According to PET-MAD-S 1.6 (machine-learned potential), Pd2Na in P63/mmc has a lowest optical phonon frequency at Γ (imaginary shown as negative) of 32.07 cm^-1.